DFT results

1. unsupported (011) nanosheet comprising 8 cationic layers of orthorhombic Pca21-HfO2, polar axis along c, under +3% biaxial strain, 1 OH⁻ adsorbed on the positive surface and 1 H⁺ on the negative surface per 39 Å² cell: r²SCAN+rVV10 (remark: not checked against measurements) spacing between cation layers 1 and 2 (counted from the polarization's positive face) 1.322 Å, spacing between cation layers 2 and 3 (counted from the polarization's positive face) 1.949 Å, spacing between cation layers 3 and 4 (counted from the polarization's positive face) 1.663 Å, spacing between cation layers 4 and 5 (counted from the polarization's positive face) 1.806 Å, spacing between cation layers 5 and 6 (counted from the polarization's positive face) 1.669 Å, spacing between cation layers 6 and 7 (counted from the polarization's positive face) 1.862 Å
2. unsupported c-ZrO2(111) film (P-43m, 5 cation layers), at +3% biaxial strain, bare, held to its symmetry: r²SCAN+rVV10 (remark: not checked against measurements; keeps its phase only while its symmetry is held) spacing between cation layers 1 and 2 (counted from the polarization's positive face) 2.813 Å, spacing between cation layers 2 and 3 (counted from the polarization's positive face) 2.858 Å, spacing between cation layers 3 and 4 (counted from the polarization's positive face) 2.854 Å, spacing between cation layers 4 and 5 (counted from the polarization's positive face) 2.812 Å
3. isolated slab with 8 metal-atom layers built from bulk P42/nmc Hf0.5Zr0.5O2 in the (101) orientation, indexed on a 3.6 × 3.6 × 5.2 Å cell, Hf and Zr in alternate planes, in-plane lattice relaxed, with areas as cut, bare: r²SCAN+rVV10 (remark: not checked against measurements) spacing between cation layers 1 and 2 (counted from the face with the higher vacuum level) 2.974 Å, spacing between cation layers 2 and 3 (counted from the face with the higher vacuum level) 3.040 Å, spacing between cation layers 3 and 4 (counted from the face with the higher vacuum level) 3.061 Å, spacing between cation layers 4 and 5 (counted from the face with the higher vacuum level) 3.067 Å, spacing between cation layers 5 and 6 (counted from the face with the higher vacuum level) 3.061 Å, spacing between cation layers 6 and 7 (counted from the face with the higher vacuum level) 3.043 Å